Calculated properties

ordered Ge0.25Si0.75 (R3m) ((0001) in-plane biaxial strain of +2%) was studied in PET-OMat-S (machine-learned potential), where its E_strain equals 9.754 meV atom⁻¹ and its average in-plane stress (tensile positive) equals 3.578 GPa.

Sr2CaMn2O7 (Cmcm) was studied in r2SCAN, where its largest local spin magnetic moment μ_spin equals 2.760 Bohr magnetons.

Within PBEsol, Al2B3N5 (C2) is found to have a cell parameter a of 8.591 Å, a lattice parameter b of 3.959 Å, a length of lattice vector c of 6.077 Å, a density of 3.447 g/cm3, an average nearest-neighbor distance ⟨dNN⟩ of 1.641 Å and a conventional unit cell angle β of 133.2 deg.

Ta4WN5 (P-6m2) was studied in LDA, where its mean density of states in a window of roughly ±0.2 eV centred on EF equals 0.251 states/eV per atom.

Within optB88-vdW, Sn3GeSi2N8 (Pm) is found to have an effective mass of electrons of 0.23 m0.

TiW2Ta2 (Cm) (-2.4% uniaxial strain along [001]) was studied in PBE, where its d_max from W to its first coordination shell equals 3.322 Å and its ⟨ε⊥⟩ equals 0.822 %.

La12Co6In (Im-3) was studied in PBE, where its net spin moment equals 0.00 μB/atom.

hcp tantalum was studied in PBE (remark: doubtful: it includes the strain energy of another functional's geometry), where its relative total energy (P42/mnm phase taken as zero) equals 282.7 meV atom⁻¹.

CdCl2-type nickel(II) chloride (R-3m) (under 1.5 GPa) was studied in PBEsol, where its net spin moment equals 0.67 μB/atom.

Within PBEsol, tungsten mononitride (P63/mmc) is found to have a mean density of states in a window of roughly ±0.2 eV centred on EF of 0.315 states/eV per atom.

V4CN3 (P3m1) (-2.25% axial strain in the [11-20] direction) was studied in PBEsol, where its mean density of states in a window of roughly ±0.2 eV centred on EF equals 0.688 states/eV per atom.

BaAl2SnO6 (R32) (under 7.5 GPa) was studied in WC, where its calculated energy gap equals 0.28 eV.